Computed values

Formula & Space group & System & expt. & Method & Remark & Result \\
\hline
In4AsN3 & P-43m & - & - & PET-MAD-S 1.6 (machine-learned potential) & - & volume per atom 18 Å³ per atom \\
perovskite magnesium metagermanate & Pnma, No. 62 & (100) face, film thickness 5.1 Å & - & PBEsol+D3(BJ) & - & ionization potential (IP) 6.1 eV \\
Ge1 O4 Sn1 & - & ultrathin sheet & - & PBE & - & ionization potential (IP) 8.3 eV \\
C1 Ge1 Si2 & P3m1, No. 156 & (11-20) face, film thickness 3.5 Å & - & PBE & - & ⟨dNN⟩ 1.932 Å; slab thickness between the outermost nuclei 2.871 Å; minimum distance between any two atoms 1.778 Å \\
vacancy-ordered double perovskite cesium chlorostannate & - & (110) face, film thickness 7.3 Å & - & PBEsol & - & ionization potential (IP) 7.2 eV \\
As1 B2 In1 P2 & I-4m2, No. 119 & tellurium-on-phosphorus substitution (Te_P), 1/10 substitution & - & PBEsol & - & density of states N(E) averaged over approximately EF ± 0.4 eV 0.150 states/eV per atom \\
Bi2Sb2Se3Te3 & Cm & sheet, 1 layer & - & PBE+D3(BJ) & - & ⟨dNN⟩ 2.912 Å; thickness t measured between outermost atomic centres 7.394 Å; lattice parameter a 4.175 Å; b 7.232 Å \\
C4 Nb1 Ta2 Ti1 & R3m, No. 160 & silver-on-titanium substitution (Ag_Ti), 1/4 substitution & - & PBE & - & density of states N(E) averaged over approximately EF ± 0.4 eV 0.366 states/eV per atom \\
wurtzite mercury(II) selenide & P6_3mc, No. 186 & (11-20) face, film thickness 4.4 Å & - & r2SCAN & - & surface energy 0.1 J m⁻² \\
orthorhombic tridymite (silicon(IV) oxide) & C222_1, No. 20 & (110) face, film thickness 4.4 Å & SiO2 (amorphous): mean surface energy 0.27 J/m² (surface enthalpy) & BKS (force field) & - & surface energy 1.4 J m⁻² \\
Zr3TiO8 & I-42m & neutral Zr interstitial, 24-atom cell, from the pure elements & - & PBEsol & - & E_form 1.7 eV \\
WTeS & C2/m & In substituting for W (site 2 of 2), 12.5% In & - & PBE+D3(BJ) & - & lattice parameter a 27.15 Å; b 3.369 Å; c 5.730 Å; ⟨dNN⟩ (dopant site, 3-fold coordination) 2.520 Å; relative change in volume per atom 3.183 % \\
Sb2SeTe2 & Pm & sheet, 2 layers & - & PBE+D3(BJ) & - & energy of cleavage 0.5 J m⁻² \\
S8 Sn2 Ta1 V1 & - & ultrathin sheet & - & PBE & - & workfunction 5.8 eV \\
C1 N2 Nb1 Ti2 & Amm2, No. 38 & neutral vacant niobium site (Va_Nb) (next to 2 C and 4 N), 24-atom supercell, elemental reference states & - & PBE & doubtful: it includes the strain energy of another functional's geometry & E_form 3.4 eV \\
cubic titanium(IV) carbide & - & neutral vacant carbon site (Va_C), 32-atom supercell & - & RPBE & - & density of states N(E) averaged over approximately EF ± 0.4 eV 0.232 states/eV per atom \\